GGA-PBEsol run on K2ScRuO6 (Fm-3m, #225), lanthanum replacing scandium, site fraction 1/4 finished: substitution energy = 2.06 eV
MACE-MPA-0+D3(BJ) (machine-learned potential) run on D019 Ti3Al, antimony replacing titanium, site fraction 1/18 finished: substitution energy = -0.41 eV
r2SCAN+SOC run on Na2AgPbCl6 (R3, #146), magnesium replacing sodium (site 1 of 2), site fraction 1/8 finished: substitution energy = -1.84 eV
r2SCAN+D3(BJ) run on ZrI2Cl (Amm2, #38), sulfur replacing iodine (site 2 of 3), site fraction 1/16 finished: substitution energy = -0.51 eV
HSE run on ScTiCu4GaAl (P4/mmm, #123), nickel replacing copper, site fraction 1/16 (remark: doubtful: it includes the strain energy of another functional's geometry) finished: substitution energy = -0.63 eV
DFT-LDA run on chalcopyrite MgGeAs2, gallium replacing magnesium, site fraction 1/8 (remark: doubtful: it includes the strain energy of another functional's geometry) finished: substitution energy = 1.01 eV
HSE run on Ga3Al4P4As3 (R3m, #160), tellurium replacing phosphorus (site 2 of 4), site fraction 1/12 (remark: doubtful: it includes the strain energy of another functional's geometry) finished: substitution energy = 1.56 eV
SevenNet-l3i5+D3(BJ) (machine-learned potential) run on Bi2S3O12 (C2/c, #15), zinc replacing bismuth, site fraction 1/4 finished: substitution energy = 1.71 eV
SevenNet-l3i5 (machine-learned potential) run on cubic double perovskite Sr2AlNbO6, beryllium replacing aluminum, site fraction 1/4 finished: substitution energy = 3.92 eV
MACE-MPA-0 (machine-learned potential) run on 2H-NbSe2 (P63/mmc, #194), gallium replacing niobium, site fraction 1/8 (remark: doubtful: it includes the strain energy of another functional's geometry) finished: substitution energy = 2.48 eV
HSE run on V2GaC (P63/mmc), Al substituting for Ga, 1 in 8 finished: substitution energy = 0.01 eV
vdW-DF-cx run on C15 NbCr2 (Fd-3m), Na substituting for Cr, 1 in 16 (remark: doubtful: it includes the strain energy of another functional's geometry) finished: substitution energy = 4.60 eV
OFR2 run on Sc5Si3 (P63/mcm, #193), tungsten replacing scandium (15-fold site), site fraction 1/30 (remark: doubtful: it includes the strain energy of another functional's geometry) finished: substitution energy = 1.87 eV
r2SCAN+D3(BJ)-ATM run on NbMo3S4Se4 (Pmm2), I substituting for S (next to 3 Mo), 1 in 16 finished: substitution energy = 1.10 eV
PET-OMAD-S (machine-learned potential) run on Sn3GeSi2N8 (R3m), As substituting for N (next to 2 Si and 2 Sn), 1 in 16 finished: substitution energy = 3.37 eV
HSE run on ordered In0.5Ga0.5Sb (Pmn21, #31), mercury replacing indium (site 2 of 2), site fraction 1/8 (remark: doubtful) finished: substitution energy = 0.93 eV
r²SCAN run on NaAuPbTe2 (P-1, #2), strontium replacing lead, site fraction 1/6 finished: substitution energy = -2.98 eV
PET-OMAD-S (machine-learned potential) run on SnGe5 (P-4m2), P substituting for Ge (site 3 of 6), 1 in 20 finished: substitution energy = 0.46 eV
r²SCAN run on Al6N3P2As (Pm), Te substituting for As, 1 in 4 finished: substitution energy = 1.61 eV
HSE run on NaF3 (R-3m, #166), oxygen replacing fluorine (4-fold site), site fraction 1/24 (remark: doubtful: it includes the strain energy of another functional's geometry) finished: substitution energy = 1.88 eV
r²SCAN run on InGa4As2Sb3 (Cm, #8), selenium replacing antimony (next to 4 Ga), site fraction 1/9 (remark: doubtful) finished: substitution energy = -0.02 eV
r2SCAN+rVV10 run on Pt2CuAl3 (P-4m2, #115), cadmium replacing aluminum (next to 4 Pt), site fraction 1/12 (remark: doubtful: it includes the strain energy of another functional's geometry) finished: substitution energy = 1.41 eV
optB88-vdW run on LaY2In9 (P4/mmm), Zr substituting for Y, 1 in 4 (remark: doubtful: it includes the strain energy of another functional's geometry) finished: substitution energy = 1.02 eV
HSE run on Cu3Al (Pmmn), Ge substituting for Cu (site 1 of 2), 1 in 24 finished: substitution energy = 0.41 eV